The reaction Ru(tmm)(CO)3 → C7H5O3Ru* + H* (by C-H scission; Ru(tmm)(CO)3 = tricarbonyl(trimethylenemethane)ruthenium) on bare WC(0001), W-terminated (lateral cell area 0.88 nm², under 10 Pa of gas) was studied in transition-state theory on r²SCAN+rVV10 (remark: this method missed its lab check on sticking probabilities; the adsorbed molecule has a nearly broken bond; with estimated vibrations), where its Arrhenius activation energy for reaction from the adsorbed state (250 °C) equals 0.54 eV, its log10 A (s⁻¹), reaction from the adsorbed state, 250 °C equals 13.7 and its log k (base 10, k in s⁻¹) for the surface reaction from the adsorbed state at 250 °C equals 8.5.
Within transition-state theory on optB88-vdW//r²SCAN+rVV10, the reaction MoO2Cl2 → MoO2Cl* + Cl* on hydroxylated hexagonal La2O3(0001) slab with a surface OH concentration of 10.0 nm⁻² (lateral cell area 1.20 nm², under 10 Pa of gas) (remark: r2SCAN+rVV10 missed its lab check on sticking probabilities; a higher saddle may lie on the way; an unconfirmed saddle; includes a surface proton's move; other bonds change too; the slab has a lower form; the surface has many forms, and lower ones may exist; with estimated vibrations) is found to have an Arrhenius activation energy for reaction from the adsorbed state (250 °C) of 0.14 eV, a log k (base 10, k in s⁻¹) for the surface reaction from the adsorbed state at 250 °C of 12.2 and a lg(rf / s⁻¹) per site, reverse reaction excluded, T = 250 °C of 4.2.
The reaction Ru(PhEt)(Et-chd) → Ru(PhEt)* + Et-chd (with further changes of bonds; Ru(PhEt)(Et-chd) = (1-ethyl-1,4-cyclohexadiene)(ethylbenzene)ruthenium) on TiN(111) covered by a complete O layer continuing the N sublattice, with H on one third of the O atoms (lateral cell area 0.93 nm², under 10 Pa of gas) was studied in transition-state theory on optB88-vdW//r²SCAN+rVV10 (remark: r2SCAN+rVV10 missed its lab check on sticking probabilities; crowded by its periodic images; from a constrained structure, not a true saddle; with estimated vibrations), where its Arrhenius activation energy for reaction from the adsorbed state (250 °C) equals 1.34 eV and its log k (base 10, k in s⁻¹) for the surface reaction from the adsorbed state at 250 °C equals -2.5.
Within transition-state theory on rev-vdW-DF2//r²SCAN+rVV10, the reaction OH* + Si(OH)(OtBu)3 → C12H27O4Si* + H2O (Si(OH)(OtBu)3 = tris(tert-butoxy)(hydroxy)silane) at a full inhibitor layer of (dimethylamino)trimethylsilane (bound by SiMe3(NMe2) + H* → SiC3H9* + C2H7N; 2.8 per nm²), less one molecule per cell, on amorphous SiO2 with 4.1 OH per nm² (1.45 nm² cell, gas at 10 Pa) (remark: not checked against measurements; one patch of a glass that a learned potential made; the slab has a lower form; with estimated vibrations) is found to have an Arrhenius activation energy for reaction from the adsorbed state (250 °C) of 1.51 eV, a log k (base 10, k in s⁻¹) for the surface reaction from the adsorbed state at 250 °C of -2.1, a common logarithm of the rate coefficient for the reverse process (per second) at 250 °C of 8.5, an Arrhenius activation energy for desorption of the gaseous product at 250 °C of 0.18 eV, a common logarithm of k_des in s⁻¹ for the volatile product at 250 °C of 10.4 and a log10 of the reaction probability per surface collision at 250 °C of -14.5.
Within transition-state theory on optB88-vdW//r²SCAN+rVV10, the reaction O-H* + Hf(NMe2)4 → O-Hf(NMe2)3* + HNMe2 (Hf(NMe2)4 = tetrakis(dimethylamido)hafnium) at a full inhibitor layer of 3-hexyne (bound by hexyne → C6H10*; 0.6 per nm²) on disordered RuO2 layer on Ru(0001), with 3.8 OH per nm² (a model of ruthenium's native oxide) (1.57 nm² cell, gas at 10 Pa) (remark: not checked against measurements; an unconfirmed saddle; its electronic state is in doubt; one patch of a glass that a learned potential made; with estimated vibrations) is found to have an Arrhenius activation energy for reaction from the adsorbed state (250 °C) of 0.64 eV, a log k (base 10, k in s⁻¹) for the surface reaction from the adsorbed state at 250 °C of 6.9, a common logarithm of the rate coefficient for the reverse process (per second) at 250 °C of 4.1 and a log10 of the reaction probability per surface collision at 250 °C of 0.0.
Within transition-state theory on r²SCAN+rVV10, the reaction O-H* + Hf(NMe2)4 → O-Hf(NMe2)3* + HNMe2 (Hf(NMe2)4 = tetrakis(dimethylamido)hafnium) at a full inhibitor layer of (dimethylamino)trimethylsilane (bound by SiMe3(NMe2) + H* → SiC3H9* + C2H7N; 3.3 per nm²), less one molecule per cell, on Si0.5Ge0.5(100) carrying OH on the Si and H on the Ge of each dimer, alternately on either side of the row (lateral cell area 1.22 nm², under 10 Pa of gas) (remark: not checked against measurements; from a constrained structure, not a true saddle; one random arrangement of the alloy; with estimated vibrations) is found to have an Arrhenius activation energy for reaction from the adsorbed state (250 °C) of 0.23 eV, a log10 A (s⁻¹), reaction from the adsorbed state, 250 °C of 8.8, a log k (base 10, k in s⁻¹) for the surface reaction from the adsorbed state at 250 °C of 6.6, a common logarithm of the rate coefficient for the reverse process (per second) at 250 °C of 5.3 and a log10 of the reaction probability per surface collision at 250 °C of -6.0.
The reaction Hf(NMe2)4 → Hf(NMe2)3* + NMe2* (Hf(NMe2)4 = tetrakis(dimethylamido)hafnium) on a-HfO2 with 6.7 F/nm² (lateral cell area 1.19 nm², under 10 Pa of gas) was studied in transition-state theory on ωB97M-V//r²SCAN+rVV10 (remark: r2SCAN+rVV10 missed its lab check on sticking probabilities; a lower path may exist; one patch of a glass that a learned potential made; the saddle may be that of another motion; the slab has a lower form), where its Arrhenius activation energy for reaction from the adsorbed state (250 °C) equals 1.46 eV, its log k (base 10, k in s⁻¹) for the surface reaction from the adsorbed state at 250 °C equals 1.3, its common logarithm of the rate coefficient for the reverse process (per second) at 250 °C equals -1.1 and its lg(rf / s⁻¹) per site, reverse reaction excluded, T = 250 °C equals 1.3.
Within transition-state theory on r²SCAN+rVV10, the reaction C3H9Si* + H2 → C3H10Si + H* at a full inhibitor layer of (diethylamino)trimethylsilane (bound by SiMe3(NEt2) → C4H10N* + SiC3H9*; 1.3 per nm²) on clean (110) surface of molybdenum (lateral cell area 1.54 nm², under 10 Pa of gas) (remark: this method missed its lab check on layers' densities and losses; a barrierless path may exist; a lower path may exist; the saddle may be that of another motion) is found to have an Arrhenius activation energy for reaction from the adsorbed state (250 °C) of 0.75 eV, a log10 A (s⁻¹), reaction from the adsorbed state, 250 °C of 13.2, a log k (base 10, k in s⁻¹) for the surface reaction from the adsorbed state at 250 °C of 5.9 and a log10 of the reaction probability per surface collision at 250 °C of -7.7.
Within transition-state theory on HSE06-D3(BJ)//r²SCAN+rVV10, the reaction N-H* + Ru(EtCp)2 → N-Ru(EtCp)* + EtCpH (Ru(EtCp)2 = bis(ethylcyclopentadienyl)ruthenium) at a full inhibitor layer of pinacolborane (bound by HBpin + H* → BC6H12O2* + H2; 1.7 per nm²) on a-Si3N4 with 4.3 NH2/nm² and 4.3 NH/nm² (lateral cell area 1.16 nm², under 10 Pa of gas) (remark: not checked against measurements; its edge-sharing tetrahedra may be unusually reactive; one patch of a glass that a learned potential made; the slab has a lower form; with estimated vibrations) is found to have an Arrhenius activation energy for reaction from the adsorbed state (250 °C) of 2.69 eV, a log k (base 10, k in s⁻¹) for the surface reaction from the adsorbed state at 250 °C of -13.0, a common logarithm of the rate coefficient for the reverse process (per second) at 250 °C of 9.7, an Arrhenius activation energy for desorption of the gaseous product at 250 °C of 0.97 eV, a common logarithm of k_des in s⁻¹ for the volatile product at 250 °C of 9.0 and a log10 of the reaction probability per surface collision at 250 °C of -25.6.
Within transition-state theory on r²SCAN+rVV10, the reaction Mo(CO)6 → Mo(CO)5* + CO* on clean TiC(100) (lateral cell area 1.21 nm², under 10 Pa of gas) (remark: this method missed its lab check on sticking probabilities; the saddle may be that of another motion) is found to have an Arrhenius activation energy for reaction from the adsorbed state (250 °C) of 0.69 eV, a log10 A (s⁻¹), reaction from the adsorbed state, 250 °C of 14.1, a log k (base 10, k in s⁻¹) for the surface reaction from the adsorbed state at 250 °C of 7.4, a common logarithm of the rate coefficient for the reverse process (per second) at 250 °C of 5.9 and a lg(rf / s⁻¹) per site, reverse reaction excluded, T = 250 °C of 4.1.
Within transition-state theory on optB88-vdW//r²SCAN+rVV10, the reaction MoCl5 → MoCl4* + Cl* on H-terminated Co(0001) with one H atom in every fcc hollow (lateral cell area 0.84 nm², under 10 Pa of gas) (remark: r2SCAN+rVV10 missed its lab check on sticking probabilities; a structure isn't fully relaxed; another reaction may be faster; the adsorbed molecule has a nearly broken bond; the saddle may be that of another motion) is found to have an Arrhenius activation energy for reaction from the adsorbed state (250 °C) of 0.50 eV, a log k (base 10, k in s⁻¹) for the surface reaction from the adsorbed state at 250 °C of 8.6 and a lg(rf / s⁻¹) per site, reverse reaction excluded, T = 250 °C of -0.7.
Within transition-state theory on HSE06-D3(BJ)//r²SCAN+rVV10, the reaction [C4H9O3P]H* + MoO2Cl2 → [C4H9O3P]MoO2Cl* + HCl at a full inhibitor layer of butylphosphonic acid (bound by BuPO3H2 + OH* → PC4H10O3* + H2O; 1.4 per nm²), less one molecule per cell, on amorphous WO3 slab with a surface OH density of 4.1 per nm², modeling the native oxide on tungsten (lateral cell area 1.46 nm², under 10 Pa of gas) (remark: not checked against measurements; a lower path may exist; from a constrained structure, not a true saddle; one patch of a glass that a learned potential made; the products lie above the transition state; with estimated vibrations) is found to have an Arrhenius activation energy for reaction from the adsorbed state (400 °C) of 0.72 eV, a log k (base 10, k in s⁻¹) for the surface reaction from the adsorbed state at 400 °C of 7.8 and a log10 of the reaction probability per surface collision at 400 °C of -3.3.
Within transition-state theory on rev-vdW-DF2//r²SCAN+rVV10, the reaction Mo(CO)6 → Mo(CO)5* + CO* at a full inhibitor layer of aniline (bound by aniline → C6H6N* + ½ H2; 2.7 per nm²) on bare W(110) (1.48 nm² cell, gas at 10 Pa) (remark: not checked against measurements; from a constrained structure, not a true saddle; the top may be a constrained point on the way into the layer; with estimated vibrations) is found to have an Arrhenius activation energy for reaction from the adsorbed state (250 °C) of 0.50 eV, a log k (base 10, k in s⁻¹) for the surface reaction from the adsorbed state at 250 °C of 5.2, a common logarithm of the rate coefficient for the reverse process (per second) at 250 °C of -4.3 and a log10 of the reaction probability per surface collision at 250 °C of -7.5.
Within transition-state theory on r²SCAN+rVV10, the reaction HfCl4 → HfCl3* + Cl* at a full inhibitor layer of 1-hexene (bound by BuCHCH2 → C6H11* + ½ H2; 4.4 per nm²), less one molecule per cell, on clean (0001) surface of ruthenium (lateral cell area 1.57 nm², under 10 Pa of gas) (remark: not checked against measurements; from a constrained structure, not a true saddle; the inhibitors move aside, over an unknown barrier; the top may be a constrained point on the way into the layer; with estimated vibrations) is found to have an Arrhenius activation energy for reaction from the adsorbed state (250 °C) of 0.51 eV, a log10 A (s⁻¹), reaction from the adsorbed state, 250 °C of 12.4, a log k (base 10, k in s⁻¹) for the surface reaction from the adsorbed state at 250 °C of 7.5, a common logarithm of the rate coefficient for the reverse process (per second) at 250 °C of 1.9 and a lg(rf / s⁻¹) per site, reverse reaction excluded, T = 250 °C of 1.1.
The reaction HfCp(OMe)3 → Hf(C5H5)(OMe)2* + OMe* (HfCp(OMe)3 = (cyclopentadienyl)trimethoxohafnium) at a full inhibitor layer of acetylacetone (enol) (bound by Hacac → C5H7O2* + ½ H2; 2.7 per nm²) on clean (111) surface of copper (lateral cell area 1.48 nm², under 10 Pa of gas) was studied in transition-state theory on optB88-vdW//r²SCAN+rVV10 (remark: not checked against measurements; an unconfirmed saddle; the inhibitors move aside, over an unknown barrier; with estimated vibrations), where its Arrhenius activation energy for reaction from the adsorbed state (250 °C) equals 0.44 eV, its log k (base 10, k in s⁻¹) for the surface reaction from the adsorbed state at 250 °C equals 6.2 and its lg(rf / s⁻¹) per site, reverse reaction excluded, T = 250 °C equals -1.2.
The reaction O-H* + Si3H8 → O-SiH2(SiH3)* + SiH4 on a-Al2O3 with a surface OH coverage of 7.2 per nm² (lateral cell area 1.11 nm², under 10 Pa of gas) was studied in transition-state theory on r²SCAN+rVV10 (remark: this method missed its lab check on sticking probabilities; includes a surface proton's move; one patch of a glass that a learned potential made; other bonds change too; the slab has a lower form; with estimated vibrations), where its Arrhenius activation energy for reaction from the adsorbed state (250 °C) equals 1.01 eV.
The reaction O-H* + HfCl4 → O-HfCl3* + HCl at a full inhibitor layer of butylphosphonic acid (bound by BuPO3H2 → PC4H10O3* + H*; 2.8 per nm²), less one molecule per cell, on wurtzite CoO(0001) with 5.7 bridging OH per nm² (a model of cobalt's native oxide) (1.40 nm² cell, gas at 10 Pa) was studied in transition-state theory on rev-vdW-DF2//r²SCAN+rVV10 (remark: not checked against measurements; from a constrained structure, not a true saddle; this method nearly closes the oxide's gap; with estimated vibrations), where its Arrhenius activation energy for reaction from the adsorbed state (250 °C) equals 1.46 eV, its log k (base 10, k in s⁻¹) for the surface reaction from the adsorbed state at 250 °C equals -1.0 and its log10 of the reaction probability per surface collision at 250 °C equals 0.0.
The reaction MoF6 → MoF5* + F* on bare Rh(111) (0.99 nm² cell, gas at 10 Pa) was studied in transition-state theory on rev-vdW-DF2//r²SCAN+rVV10 (remark: this method missed its lab check on sticking probabilities; its electronic state is in doubt; r2SCAN+rVV10's magnetism here may be an artefact), where its Arrhenius activation energy for reaction from the adsorbed state (250 °C) equals 0.41 eV, its log k (base 10, k in s⁻¹) for the surface reaction from the adsorbed state at 250 °C equals 7.8, its common logarithm of the rate coefficient for the reverse process (per second) at 250 °C equals 11.1 and its lg(rf / s⁻¹) per site, reverse reaction excluded, T = 250 °C equals 3.8.
Within transition-state theory on optB88-vdW//r²SCAN+rVV10, the reaction MoCl3(μ-O)* + H2 → MoHCl2(μ-O)* + HCl on Si(100)-(2×1), with one H on each dimer atom, carrying the product of MoOCl4 → MoOCl3* + Cl* (opening one of the surface's Si-Si bonds) (lateral cell area 1.18 nm², under 10 Pa of gas) (remark: not checked against measurements; a lower path may exist; the precursor's own reaction is doubtful) is found to have an Arrhenius activation energy for reaction from the adsorbed state (250 °C) of 0.99 eV, a log k (base 10, k in s⁻¹) for the surface reaction from the adsorbed state at 250 °C of 0.5 and a log10 of the reaction probability per surface collision at 250 °C of -12.3.
The reaction MoH2(C5H5)* + H2 → MoH3* + CpH on hydroxylated monoclinic ZrO2(-111), with 4.5 bridging OH per nm², carrying the product of O-H* + MoCp2H2 → O-MoH2(C5H5)* + CpH (lateral cell area 1.33 nm², under 10 Pa of gas) was studied in transition-state theory on r²SCAN+rVV10 (remark: not checked against measurements; the saddle covers only part of the step), where its Arrhenius activation energy for reaction from the adsorbed state (250 °C) equals 0.50 eV, its log10 A (s⁻¹), reaction from the adsorbed state, 250 °C equals 10.4, its log k (base 10, k in s⁻¹) for the surface reaction from the adsorbed state at 250 °C equals 5.5, its common logarithm of the rate coefficient for the reverse process (per second) at 250 °C equals 10.6 and its log10 of the reaction probability per surface collision at 250 °C equals -14.3.
The reaction MoCl5 → MoCl4* + Cl* on clean c-TaN(100), distorted (lateral cell area 1.54 nm², under 10 Pa of gas) was studied in transition-state theory on r²SCAN+rVV10 (remark: this method missed its lab check on sticking probabilities; from a constrained structure, not a true saddle; includes a rearrangement of the surface; the ideal slab's distortion is peculiar to this cell; with estimated vibrations), where its Arrhenius activation energy for reaction from the adsorbed state (250 °C) equals 0.91 eV, its log10 A (s⁻¹), reaction from the adsorbed state, 250 °C equals 12.6 and its log k (base 10, k in s⁻¹) for the surface reaction from the adsorbed state at 250 °C equals 3.8.